DFT results

| Formula | System | Functional | Remark | Decadic logarithm of the reaction rate constant in cm³ per molecule per second at 100 °C in the high-pressure limit | Decadic logarithm of the reaction rate constant in cm³ per molecule per second at 200 °C in the high-pressure limit | Decadic logarithm of the reaction rate constant in cm³ per molecule per second at 300 °C in the high-pressure limit | Decadic logarithm of the reaction rate constant in cm³ per molecule per second at 400 °C in the high-pressure limit |
|---|---|---|---|---|---|---|---|
| gas-phase reaction SiCl3(CH2CH2CH3) + Si(NH2)(OSiH3)3 → Si(OSiH3)3(NHSiCl2(CH2CH2CH3)) + HCl | second reactant: a molecular model of an amino group on oxide; surface modeled: silicon oxynitride | transition-state theory with Eckart tunneling on ωB97M-V//ωB97X-D3(BJ) | not checked against measurements | -24.8 | -23.5 | -22.6 | -21.9 |